Computed values

Calculations on a Ga atom (bonded to 5 O; to 4 O without the defect; 3.76 Å from the defect) at an O vacancy (charge 0; the missing O was bonded to 1 In and 3 Ga; nearest metals In at 1.8 Å, Ga at 1.9 Å, Ga at 2.3 Å, Ga at 2.3 Å and Ga at 3.2 Å) in amorphous In-Ga mixed oxide with a molar In-to-Ga ratio of 1:2 with LAK on r2SCAN geometries (remark: such values missed their lab check; a learned potential made the glass) yield a ⁷¹Ga C_Q of -9.0 MHz. Calculations on atomic Cl adsorbed on Al-terminated Al3Ti(110) with r2SCAN+rVV10//rev-vdW-DF2 (remark: the same calculation in rev-vdW-DF2 missed its lab check on binding energies) yield an adsorption free energy in the harmonic approximation at 200 °C and 10 Pa of -2.77 eV, an adsorption free energy in the harmonic approximation at 300 °C and 10 Pa of -2.57 eV and an adsorption free energy in the harmonic approximation at 400 °C and 10 Pa of -2.37 eV. Calculations on CCCC* on Al-terminated Al3Ta(110) with rev-vdW-DF2 (remark: this method missed its lab check) yield a formation energy ΔE_f with respect to gaseous CH4 and H2 of 7.48 eV. Calculations on Si substituting for one Cu atom in the first layer of the Cu(110) surface with BEEF-vdW on rescaled rev-vdW-DF2 geometries (remark: the same calculation in rev-vdW-DF2 missed its lab check on pure metals) yield an E_sub (Si replacing Cu, solid Si and Cu as references) of -0.32 eV and a ΔE_seg (this site minus the equivalent site at 3.7 Å depth) of -0.18 eV. Calculations on single Pd atom on freestanding 1H-phase TaS2 monolayer with two S vacancies on opposite faces at nearest sites (where it lands) with rev-vdW-DF2 yield a Bader effective charge of Pd, positive for electron loss of -0.65 e, a Hirshfeld spin moment of Pd of 0.00 Bohr magnetons, a net spin magnetization of 0 Bohr magnetons and a minimum Pd–Ta separation of 2.56 Å. With HSE06-D3(BJ)//r2SCAN+rVV10, we obtain for the etch step (*N)ZrF3 + HF(g) → *NH + ZrF4(g) (HF breaking the last Zr-N back bond; once the site has reacted with 2 HF; Zr in place of the reacting Si atom; the site also has a dative bond to *NH2) on β-Si3N4(0001) with 6.0 NH2 and 6.0 NH per nm² (1.50 nm² cell) (remark: r2SCAN+rVV10 missed its lab check on barriers) a barrier height relative to the separated reactants of 0.38 eV, a backward barrier from the surface-bound products of 1.79 eV and an overall E_a (max. rise from any state to a later one, incl. desorption) of 1.92 eV. Calculations on amorphous indium zinc oxide (2:1 In:Zn) with one O replaced by N with HISS (remark: a learned potential made the glass; not checked against measurements, and a related check on crystals missed; a single hole may be bound too weakly) yield a standard deviation of the ε(+1/0) transition level across defect sites of 0.53 eV, a standard deviation of the ε(0/-1) transition level across defect sites of 0.33 eV, a site-to-site spread (1σ) in the (+1/0) defect level position above E_v of 0.51 eV and a site-to-site spread (1σ) in the (0/-1) defect level position above E_v of 0.33 eV. With optB88-vdW//rev-vdW-DF2, we obtain for the reaction CH3C(CH3)NH* → CH3C(CH3)N* + H* on Co/Si-terminated CoSi(100) (remark: not checked against measurements) a ΔE_rxn (species adsorbed separately) of 0.09 eV.